## amorphous In-Ga oxide (In:Ga = 2:1), O atom (bonded to 4 In; to 3 In and 1 Ga without the defect; 3.94 Å from the defect) at interstitial H (charge -1; as a hydroxyl; nearest metals In at 2.5 Å, Ga at 2.7 Å, In at 2.8 Å, In at 2.8 Å and Ga at 2.9 Å)
LAK on r2SCAN geometries results
remark: such values missed their lab check; a learned potential made the glass; it may ionize in a larger cell; metals trap two of the electrons, and in HSE06 such forms are almost never as stable as charge +1; includes a lasting rearrangement of the glass
C_Q(¹⁷O): 1.60 MHz

## atomic N adsorbed on fluorinated MgO(111), with 13.1 bridging F per nm², coverage 1.09 per nm²
RPBE-D3//r2SCAN+rVV10 results
remark: not checked against measurements
binding energy to the surface (negative if bound): -0.08 eV
E_ad referenced to 0.5 N₂: 4.98 eV

## reaction CO* → C* + O* on Al/Co-terminated CoAl(110) precovered with 6.6 CO per nm², 0.91 nm² cell
harmonic transition-state theory on r2SCAN+rVV10//rev-vdW-DF2 results
remark: the same calculation in rev-vdW-DF2 missed its lab check on clean surfaces' barriers; the layer rearranges into a higher form than its reference, and a lower one may exist; the slab's lower magnetic state isn't used
log10 of the forward rate constant in s⁻¹ at 200 °C: -5.5
log10 of the forward rate constant in s⁻¹ at 300 °C: -2.5
log10 of the forward rate constant in s⁻¹ at 400 °C: -0.3

## non-crystalline As₂Se₃, one H2 molecule, at one cell's bottleneck, centred 2.39 Å from the nearest atom of the undisturbed glass, closest contact H to Se 2.46 Å
r2SCAN on r2SCAN+rVV10 geometries results
remark: not checked against measurements; a learned potential made the glass; a lower path may be missing; the top is approximate, as no saddle converged
percolation barrier for permeation through the glass, measured from the free gas: 0.54 eV
migration barrier from the lowest-energy site to the highest saddle point on the most favorable path through the glass: 0.57 eV

## chromium silicide CrSi₂ (P6₂22), (0001) cleavage, C40 structure, cut between atomic planes 2.10 Å apart, with Cr and Si outermost on both sides
r2SCAN results
surface broken bond density D_b: 36.4 per nm²
longitudinal elastic constant normal to the plane: 454 GPa

## cubic Sc₂O₃ (Ia-3), H interstitial neighboring a Sc-site vacancy, charge 0, on the Sc site with 6 O at 2.08 to 2.16 Å
r2SCAN results
remark: such values missed their lab check
initial-state O 1s core-level shift ΔE_B with respect to the perfect crystal for the atom at 1.5 Å from the defect centre: 0.75 eV
initial-state O 1s core-level shift ΔE_B with respect to the perfect crystal for the atom at 1.9 Å from the defect centre: -0.42 eV
initial-state ΔE_B(O 1s) w.r.t. perfect crystal (avg. of 2 atoms at r = 2.6 Å from defect center, lower-valued of 2 site types at this r): -0.66 eV
initial-state ΔE_B(O 1s) w.r.t. perfect crystal (one atom at r = 2.6 Å from defect center, higher-valued of 2 site types at this r): -0.56 eV
initial-state O 1s core-level shift ΔE_B with respect to the perfect crystal for the atom at 3.4 Å from the defect centre: 2.77 eV
initial-state O 1s core-level binding-energy shift relative to the perfect crystal (single atom 3.7 Å from the defect center, lower value of the 2 inequivalent sites at that distance): -0.04 eV

## clean Ta(110), Ru atom (in ORu; bonded to O, and to 2 Ta of the surface) of reacted RuO4 (split into ORu (on Ta) and 3 × O (on Ta)), coverage 0.81 per nm²
r2SCAN on r2SCAN+rVV10 geometries results
remark: other products may be lower
ground-state q_Bader(Ru): -0.24 e
final-state Bader charge of Ru, including the core-hole charge: -0.31 e
adsorbate Bader electron gain in the core-hole state (overstates charge transfer): 1.02

## BCl₃ on Ge(110) terminated by one H atom per surface Ge atom, coverage 0.74 per nm², intact
r2SCAN+rVV10 results
net charge of the adsorbed species by Bader partitioning: -0.02 e
vacuum-level change caused by the adsorbate: 0.03 eV

## ZnEt2 adsorbed on InP(100)-(2×2), ending in P dimers with one H each, coverage 0.72 per nm², intact
r2SCAN+rVV10 results
net charge of the adsorbed species by Bader partitioning: -0.04 e
vacuum-level change caused by the adsorbate: -0.11 eV

## AlSb (F-43m), recoiling Al atom, bonded to 4 Sb, 144-atom cell at 0 K, kicked along [1 1 0.17], 28° from pointing at a bonded neighbour, on a line that passes 0.5 Å from the Al atom 4.3 Å ahead
r2SCAN molecular dynamics results
peak kinetic energy of any non-PKA atom (17.2 eV recoil): 3.1 eV

## tetragonal (P42/nmc) Hf0.5Zr0.5O2 with N on 3.12% of the anion sites and F on 3.12% of the anion sites, stress-free, one quasi-random Hf16Zr16O60N2F2 cell
r2SCAN results
remark: not checked against measurements; the tetragonal cell is distorted, and is tetragonal only on average
shortest cell edge in the pseudocubic setting: 5.091 Å
intermediate axis length of the pseudocubic unit cell: 5.104 Å
longest pseudocubic lattice constant: 5.232 Å

## extra Ag atom in PSG with P:Si = 1:8, charge 0, mean over cells' lowest sites
r2SCAN+rVV10 on r2SCAN geometries results
remark: not checked against measurements; the glass is a bond-switching model
E_sol vs. bulk Ag: 2.60 eV
dissolution energy with respect to a free Ag atom: -0.57 eV

## the reaction Co(acac)2* → Co(CH3C(O)CHC(CH2)O)(acac)* + H* on Si-terminated CoSi2(111) precovered with 4.7 I per nm², 1.49 nm² cell, acac: acetylacetonate
harmonic transition-state theory on RPBE//rev-vdW-DF2 results
remark: the layer rearranges into a higher form than its reference, and a lower one may exist; may be too fast, as any rise to the separated fragments isn't counted
log₁₀ of the reaction probability per gas-surface collision at 300 °C, without blocking by the layer: -32.6

## zinc-blende ZnS(110), with one H2S for each top Zn, a third of them split into SH and H, N atom (in C5H16NSi, which has no bond to the surface; bonded to H, 2 C and Si; donating an H bond to S) of reacted SiMe3(NMe2) (turned into C5H16NSi (with H from the slab, with no bond to the surface)), coverage 0.82 per nm²
r2SCAN+rVV10 results
remark: the surface is metastable, as it has a lower form; other products may be lower
N–H bond length: 1.08 Å
N–C bond length: 1.49 Å
N–Si bond length: 1.85 Å
H-to-acceptor separation in the H bond donated to sulfur: 2.01 Å
vertical offset Δz from the highest non-H atom of the pre-adsorption surface: 2.3 Å

## gas-phase insertion reaction of SiHCl with WBr₅ giving W(SiHBrCl)Br₄
PBE0-D3(BJ)//ωB97X-D3(BJ) results
remark: the same calculation in ωB97M-V missed its lab check on transition metals' reaction enthalpies; strong spin-orbit coupling is left out; the bond is only partly broken in the product
Δ_rH(298 K): -236.6 kJ mol⁻¹

## clean Ti(0001), O atom (in C4MoO4; bonded to C, and to 3 Ti of the surface; one of 3 alike) of reacted Mo(CO)6 (split into C4MoO4 (on Ti), C (on Ti), O (on Ti) and CO (on Ti)), coverage 0.84 per nm²
PBEsol ΔSCF on r2SCAN+rVV10 geometries results
remark: not checked against measurements; other products may be lower
core-level shift (CLS) of O 1s, after addition of the surface's pre-adsorption work function, with respect to O bound to C in the free hexacarbonylmolybdenum(0) molecule: -3.00 eV

## amorphous In-Ga-Zn oxide (In:Ga:Zn = 2:1:3), In atom (bonded to 6 O at 2.09 to 2.39 Å), defect-free, quenched sample 3
r2SCAN with semicore states results
remark: such values missed their lab check, which had only other elements; a learned potential made the glass
QCC C_Q for In-115: -215 MHz

## amorphous HfF4, ligand transfer F* + SiCl3(CH3) → Cl* + SiFCl2(CH3), which hands Cl to a top Hf atom (originally bonded to 6 F), 1.39 nm² cell
r2SCAN+rVV10 results
remark: this method missed its lab check on barriers; one site of one small amorphous model
activation energy from the adsorbed state: 0.61 eV
energy of the transition state relative to the isolated reactants: -0.04 eV
reverse activation energy from the adsorbed products: 0.90 eV
effective activation energy E_a,eff (largest uphill climb from any state to a later one, desorption included): 0.61 eV

## initially clean Mo(110) with 7.2 Cl atoms added per nm², recoil ejection of MoCl from the surface, kick along the outward normal to the group MoCl as a whole with ligands that it shared with its neighbours, which has 10 Mo-Mo, 1 Mo-Cl and 2 Cl-Mo bonds to the surface and whose Mo lies 1.90 Å below the highest atom, 0.84 nm² cell at 0 K, one trajectory after a recoil of 10.42 eV
r2SCAN molecular dynamics results
MoCl kinetic energy perpendicular to the surface at 148.44 fs: 1.08 eV
MoCl kinetic energy perpendicular to the surface at 197.56 fs: 0.57 eV
MoCl kinetic energy perpendicular to the surface at 255.61 fs: 0.35 eV

## amorphous indium-gallium oxide (1:5 In:Ga), O atom (bonded to 2 Ga at 1.79 to 1.82 Å), defect-free, quenched sample 4
r2SCAN with semicore states results
remark: such values missed their lab check; a learned potential made the glass
C_Q(¹⁷O): -6.76 MHz

## gaseous TeMe(OtBu), name: (tert-butoxo)(methyl)tellurium
G0W0@ωB97X-D3(BJ)//ωB97X-D3(BJ) results
remark: not checked against measurements
negative of the energy of occupied level 8 relative to vacuum, counted from the highest, degenerate levels grouped: 14.0 eV
negative of the energy of occupied level 9 relative to vacuum, counted from the highest, degenerate levels grouped: 14.6 eV
negative of the energy of occupied level 10 relative to vacuum, counted from the highest, degenerate levels grouped: 15.4 eV
negative of the energy of occupied level 11 relative to vacuum, counted from the highest, degenerate levels grouped: 15.8 eV
negative of the energy of occupied level 12 relative to vacuum, counted from the highest, degenerate levels grouped: 17.6 eV
negative of the energy of occupied level 13 relative to vacuum, counted from the highest, degenerate levels grouped: 19.4 eV

## Si0.5Ge0.5(100)-(2×1), with one H on each dimer atom, etch step (*Ge)2(*SiH)Ge• + CH3Cl(g) → (*Ge)2(*SiH)GeCl + CH3(g) (the dangling bond taking Cl from CH3Cl), 1.22 nm² cell
r2SCAN+rVV10 results
remark: not checked against measurements; one random arrangement of the alloy
initial-state adsorption energy E_ad (negative for binding): -0.25 eV
E(separated products) − E(separated reactants): -0.15 eV
ΔE_rxn from isolated reactants to adsorbed products (before desorption): -0.20 eV
desorption energy of the gas-phase product: 0.05 eV

## zinc-blende GaP (F-43m), Ir incorporated on the Ga sublattice, net spin 1 μB at charge +1 and 0 μB at charge 0
HSE06 results
remark: the spin is unsure
ε(+1/0) − E_v: 0.63 eV
E_c − ε(+1/0): 1.63 eV

## corundum (Al₂O₃), Bi incorporated on the Al sublattice, charge +1, spin 1/2, about C3 symmetry, nucleus: Al with 6 O at 1.84 to 1.98 Å, 3.23 Å from the atom with the most spin, mean of 3 alike
DD-PBE0 on HSE06 geometries results
remark: the isotropic part lacks core polarization
isotropic ²⁷Al HFCC: -5.19 MHz
b(²⁷Al) = (A_∥ − A_iso)/2: 0.42 MHz